Computed values

r²SCAN gives WCo (space group Pmma) a volume per atom of 12.9 Å³/atom. HSEsol gives ScSb2 (space group I4/mcm) a lowest zone-center optical phonon frequency (negative if imaginary) of 34.45 cm^-1. r2SCAN-L gives Cr8NbTa3 (space group P-4m2) a DOS near E_F (about ±0.4 eV) of 1.059 states/eV per atom. TM predicts that InHf4PC2 (space group P-6m2) has a DOS near E_F (about ±0.2 eV) of 0.382 states/eV per atom.